{"compound": "m-O2Zr", "system": "Nb-for-Zr substitution paired with a Si-for-Zr substitution, charge +1, atom: Nb with 7 O at 1.93 to 2.26 Å, part of the defect", "method": "PBEsol ΔSCF on r²SCAN geometries", "remark": "such values missed their lab check, which had only other elements", "core-level Nb 3d binding-energy shift (relative to Nb on Zr's site at charge +1) [eV]": -0.32}
{"compound": "bilayer of BiTeI (I-Bi-Te from the bottom) on BiTeI (Te-Bi-I from the bottom) in AbC AcB stacking", "system": "stacking listed bottom to top, anions in uppercase", "method": "r²SCAN+rVV10", "remark": "not checked against measurements", "valence band maximum relative to the vacuum above (at 0.24 of the way from Γ to K) [eV]": -5.775, "share of the valence band maximum on layer 1 from the bottom [%]": 49, "share of the valence band maximum on layer 2 from the bottom [%]": 51, "conduction band minimum relative to the vacuum above (at Γ) [eV]": -4.045, "share of the conduction band minimum on layer 1 from the bottom [%]": 50, "share of the conduction band minimum on layer 2 from the bottom [%]": 50}
{"compound": "SiCl4* → SiCl3* + Cl* on CoSi(100) (Co/Si-terminated) with 1.3 nm⁻² of preadsorbed N,N'-diisopropylacetamidinate", "system": "1.56 nm² cell, iPr-amd: N,N'-diisopropylacetamidinate", "method": "optB88-vdW//rev-vdW-DF2", "remark": "the same calculation in rev-vdW-DF2 missed its lab check on clean surfaces' barriers; any barrier to entering the layer is left out; DFT didn't follow the whole path", "energy of the transition state relative to the gas-phase reactant [eV]": -0.15}
{"compound": "bare rutile GeO2(110)", "system": "ordered monolayer of the thiol C10H5F17S (R-SH → RS* + H*, R = 1H,1H,2H,2H-perfluorodecyl, H* on a surface anion), surface density 3.74 molecules per nm², 2 in each cell", "method": "BEEF-vdW on rev-vdW-DF2 geometries", "remark": "this kind of calculation missed its lab check; sensitive to the slab's thickness; such changes were mostly too negative", "change in work function on coating (the step in the vacuum level, with no band bending) [eV]": -0.40}
{"compound": "adsorbed Al2 cluster on an α-cristobalite SiO2(101) slab with areal densities of 2.4 nm⁻² for OSi(CH3)3 and 2.4 nm⁻² for OH", "system": "lowest-energy structure found, unreacted with the surface", "method": "HSE06+D3(BJ)//r²SCAN+rVV10", "remark": "the same calculation in r2SCAN+rVV10 missed its lab check; may include a change of the surface itself; an atom lies within the surface; includes the cost of raising sunken adatoms to the surface", "binding energy per atom against isolated adatoms (positive if bound) [eV]": 0.26, "energy to detach one atom as an isolated adatom [eV]": 0.52}
{"compound": "bixbyite In2O3", "space_group": "Ia-3, cubic", "system": "Na-for-In substitution, at the In site with 6 O neighbors (average distance 2.19 Å), spin moment 1 μB in the +1 charge state and 0 μB in the 0 charge state", "method": "r²SCAN", "remark": "the same atoms are lower as another defect; the host itself traps this carrier about as well; this method missed its lab check", "transition level above valence band (+1/0) [eV]": 0.37, "transition level below conduction band (+1/0) [eV]": 1.29}
{"compound": "Ge", "system": "In-vacancy complex, at the measured lattice, charge 0, spin 1/2, about C2h symmetry, nucleus: Ge with 3 Ge at 2.45 to 2.49 Å and 1 In at 2.90 Å, 3.8 Å from the atom with the most spin, mean of 4 alike", "method": "r²SCAN on HSE06 geometries", "remark": "probably depends on the cell's size; sensitive to the k-mesh", "net spin on the atom (in its Voronoi cell) [electrons]": 0.021}
{"compound": "ordered Hf0.5Zr0.5O2", "space_group": "Pc, monoclinic", "system": "La-for-Zr substitution paired with an O vacancy, polar orthorhombic phase, Hf and Zr in alternate (001) planes, charge -3, on the O site with 2 Zr at 2.04 to 2.16 Å and 1 Hf at 2.13 Å, atom: Zr with 6 O at 2.11 to 2.35 Å, 2.1 Å from the defect", "method": "r²SCAN ΔSCF", "remark": "such values missed their lab check, which had only other elements", "core-level Zr 3d binding-energy shift (relative to the perfect crystal) [eV]": -2.66, "initial-state part of the Zr 3d shift (relative to the perfect crystal) [eV]": -1.51, "final-state (screening) part of the Zr 3d shift (relative to the perfect crystal) [eV]": -1.15}
{"compound": "reaction of MoOCl4 with PH3 to form MoO(PH2)Cl3 and HCl in the gas phase", "method": "PBE0-D3(BJ)//ωB97X-D3(BJ)", "remark": "the same calculation in ωB97M-V missed its lab check on activation energies", "activation enthalpy at 298 K (from separated reactants, singlet path) [kJ/mol]": 41.7}
{"compound": "the reaction SiBr3CH3* → SiBr2CH3* + Br* on Si-terminated hexagonal MoSi2(10-11)", "method": "optB88-vdW//rev-vdW-DF2", "remark": "not checked against measurements; the surface itself rearranges", "reaction energy (each species adsorbed separately) [eV]": -0.82}
{"compound": "cubic ordered Ga0.75Al0.25P", "space_group": "P-43m, cubic", "system": "Bi-for-Al substitution, atomically ordered alloy", "method": "DD-RSH-CAM", "highest stable charge [e]": 2, "lowest stable charge [e]": 0.00}
{"compound": "GaN", "system": "B-for-Ga substitution paired with a Be interstitial defect, charge +1, spin 1/2, about Cs symmetry, nucleus: Be with 3 N at 1.62 to 1.80 Å, 1 B at 1.89 Å and 3 Ga at 2.38 to 2.54 Å, part of the defect, 1.89 Å from the atom with the most spin", "method": "r²SCAN on HSE06 geometries", "remark": "this charge is never the stable one", "isotropic ⁹Be hyperfine coupling a [MHz]": 0.56, "axial ⁹Be hyperfine coupling b (A∥ = a + 2b) [MHz]": -0.74, "quadrupole coupling eQVzz/h of ⁹Be [MHz]": -1.20, "net spin on the atom (in its Voronoi cell) [electrons]": 0.022}